DFT results

Formula & Space group & Method & Result \\
\hline
In2Al2PAs3 & R3m & r2SCAN meta-GGA & volume 20 Å3/atom \\
Be4Se3S & P-43m & DFT (PBE) & calculated bandgap 2.6 eV \\